[DFT (PBEsol)] orthorhombic Co4GeSi [Pmn2_1]: density of states within about 0.4 eV of the Fermi level = 1.002 states/eV per atom, spin polarisation near the Fermi level = -11.79 %, largest spin moment on one atom = 0.431 μB